| Crystal | Space group | Case | Method | Result | observed |
|---|---|---|---|---|---|
| monoclinic Ta₂MoN₅ | C2/m, #12 | - | r2SCAN meta-GGA | crystal density 9.01 g/cm3; energy relative to competing phases 145 meV/atom; cohesive energy (E_coh) 6.55 eV/atom; DOS at the Fermi level 0.14 per eV per atom | - |
| monoclinic Pd₅C₃Bi | C2/c, #15 | - | r2SCAN meta-GGA | crystal density 9.00 g/cm3; energy relative to competing phases 88 meV/atom; cohesive energy (E_coh) 5.11 eV/atom; DOS at the Fermi level 0.61 per eV per atom | - |
| cubic HfMo₂Mn | Fm3̄m, #225 | - | r2SCAN meta-GGA | crystal density 10.98 g/cm3; energy relative to competing phases 334 meV/atom; cohesive energy (E_coh) 5.01 eV/atom; DOS at the Fermi level 0.77 per eV per atom | - |
| tetragonal HfAl₃Si | P4̄m2, #115 | spin-restricted | r2SCAN meta-GGA | crystal density 5.66 g/cm3; cohesive energy (E_coh) 4.63 eV/atom; DOS at the Fermi level 0.226 per eV per atom | - |
| monoclinic FeInIrS₅ | C2/m, #12 | - | r2SCAN+rVV10 | crystal density 5.54 g/cm3; energy relative to competing phases 96 meV/atom; cohesive energy (E_coh) 4.34 eV/atom | - |
| NiCrRhO4 | Imma | - | r2SCAN+U | crystal density 6.24 g/cm3; energy relative to competing phases 17 meV/atom | - |
| orthorhombic Nb₂HgZn₂Al₂Si₂ | Amm2, #38 | - | r2SCAN meta-GGA | crystal density 7.05 g/cm3; energy relative to competing phases 79 meV/atom; cohesive energy (E_coh) 3.92 eV/atom; DOS at the Fermi level 0.25 per eV per atom | - |
| orthorhombic Bi₂Ge₂S₅ | Pnma, #62 | - | r2SCAN+rVV10 | crystal density 5.72 g/cm3; energy relative to competing phases 54 meV/atom; cohesive energy (E_coh) 3.51 eV/atom | - |
| hexagonal Zr₉B₁₀N₄ | P6̄m2, #187 | - | r2SCAN meta-GGA | crystal density 6.52 g/cm3; energy relative to competing phases 9 meV/atom; cohesive energy (E_coh) 7.12 eV/atom; DOS at the Fermi level 0.17 per eV per atom | - |
| orthorhombic ZrSi₆ | Cmcm, #63 | - | r2SCAN meta-GGA | crystal density 3.22 g/cm3; energy relative to competing phases 36 meV/atom; cohesive energy (E_coh) 5.06 eV/atom; DOS at the Fermi level 0.09 per eV per atom | - |
| monoclinic LiNiO₂ | C2/c, #15 | - | r2SCAN+U | crystal density 4.86 g/cm3; energy relative to competing phases 15 meV/atom | LiNiO2 (layered, R-3m): density = 4.7 g/cm³ |
| hexagonal MgTa₂N₄ | P6₃mc, #186 | - | r2SCAN meta-GGA | crystal density 8.77 g/cm3; energy relative to competing phases 107 meV/atom; cohesive energy (E_coh) 6.44 eV/atom | - |
| tetragonal NaSrNbVO₆ | I4₁22, #98 | - | r2SCAN meta-GGA | crystal density 4.93 g/cm3; energy relative to competing phases 43 meV/atom; cohesive energy (E_coh) 5.96 eV/atom; DOS at the Fermi level 0.10 per eV per atom | - |
| AsTeSe2 | P1 | - | r2SCAN+rVV10 | crystal density 4.58 g/cm3; energy relative to competing phases 66 meV/atom; cohesive energy (E_coh) 2.76 eV/atom | - |
| triclinic TiGeMoO₆ | P1̄, #2 | - | r2SCAN+U | crystal density 5.57 g/cm3; energy relative to competing phases 26 meV/atom | - |
| Zr3As | I4/mmm | - | r2SCAN meta-GGA | crystal density 7.02 g/cm3; cohesive energy (E_coh) 5.39 eV/atom; DOS at the Fermi level 0.93 per eV per atom | - |
| Cd2Ti4N3 | R-3m | - | r2SCAN meta-GGA | crystal density 6.66 g/cm3; cohesive energy (E_coh) 5.29 eV/atom; DOS at the Fermi level 0.437 per eV per atom | - |
| rhombohedral Mg₆Bi₃Sb | R3̄, #148 | - | r2SCAN meta-GGA | crystal density 4.78 g/cm3; energy relative to competing phases 40 meV/atom; cohesive energy (E_coh) 2.29 eV/atom | - |
| triclinic RbB₂F₇ | P1, #1 | - | r2SCAN meta-GGA | crystal density 2.78 g/cm3; cohesive energy (E_coh) 5.07 eV/atom | - |
| monoclinic BaNi₂Al | P2₁/m, #11 | - | r2SCAN meta-GGA | crystal density 5.02 g/cm3; energy relative to competing phases 70 meV/atom; cohesive energy (E_coh) 4.05 eV/atom; DOS at the Fermi level 0.62 per eV per atom | - |
| triclinic CuMo₆Te₈ | P1̄, #2 | spin-restricted | r2SCAN meta-GGA | crystal density 7.44 g/cm3; cohesive energy (E_coh) 3.94 eV/atom; DOS at the Fermi level 0.456 per eV per atom | - |
| hexagonal NbVO₄F₂ | P6₃/mmc, #194 | - | r2SCAN+rVV10 | crystal density 3.11 g/cm3; energy relative to competing phases 180 meV/atom; cohesive energy (E_coh) 5.83 eV/atom | - |
| monoclinic MoAgSi₂ | P2₁/m, #11 | - | r2SCAN meta-GGA | crystal density 7.26 g/cm3; energy relative to competing phases 247 meV/atom; cohesive energy (E_coh) 4.57 eV/atom; DOS at the Fermi level 0.43 per eV per atom | - |
| triclinic Bi₃S₅ | P1̄, #2 | - | r2SCAN+rVV10 | crystal density 6.49 g/cm3; energy relative to competing phases 17 meV/atom; cohesive energy (E_coh) 3.29 eV/atom | - |
| GaTi3O6 | I-42d | - | r2SCAN+U | crystal density 4.42 g/cm3; energy relative to competing phases 111 meV/atom | - |
| monoclinic Sr₅Ni₆C₄ | C2/m, #12 | - | r2SCAN meta-GGA | crystal density 5.08 g/cm3; cohesive energy (E_coh) 4.58 eV/atom; DOS at the Fermi level 0.376 per eV per atom | - |
| FeBSe3 | Pnnm | - | r2SCAN+rVV10 | crystal density 6.41 g/cm3; energy relative to competing phases 156 meV/atom; cohesive energy (E_coh) 4.01 eV/atom; DOS at the Fermi level 0.21 per eV per atom | - |
| monoclinic In₂AsN | P2₁, #4 | - | r2SCAN+rVV10 | crystal density 6.13 g/cm3; energy relative to competing phases 87 meV/atom; cohesive energy (E_coh) 3.46 eV/atom; DOS at the Fermi level 0.01 per eV per atom | - |
| orthorhombic ordered NbAs₀.₅P₀.₅ | Pmn2₁, #31 | - | DFT (PBEsol) | crystal density 7.27 g/cm3; energy relative to competing phases 122 meV/atom; DOS at the Fermi level 0.38 per eV per atom | - |
| monoclinic Al₂O₃ | C2/c, #15 | - | r2SCAN meta-GGA | crystal density 3.98 g/cm3; cohesive energy (E_coh) 6.18 eV/atom | Al2O3 (corundum, R-3c): density = 4 g/cm³ (ruby); Al2O3 (phase not stated): cohesive energy = 734.05 kcal/mol (enthalpy of atomisation at 298.15 K) |
| monoclinic CsSr₄YAs₄ | Cc, #9 | - | r2SCAN meta-GGA | crystal density 4.35 g/cm3; energy relative to competing phases 37 meV/atom; cohesive energy (E_coh) 3.65 eV/atom | - |
| hexagonal Zr₅GaBi | P6̄, #174 | - | r2SCAN meta-GGA | crystal density 7.76 g/cm3; energy relative to competing phases 60 meV/atom; cohesive energy (E_coh) 5.19 eV/atom; DOS at the Fermi level 0.62 per eV per atom | - |